First-principles data

compound	space group	system	functional	remark	calculated band gap [eV]
KLaZrTiO6	F-43m	-	hybrid DFT (HSE06)	-	3.80
Sr2PtAl	R3m	+2.4% biaxial strain in (0001), no Poisson relaxation	mBEEF	-	0.00
MnPt2Li	Fm-3m	-	DFT-PBEsol	not the ground state	0.00
C4H20B4Cl2N2O6	P-1	at p = 2 GPa	HSE06+D3	-	5.30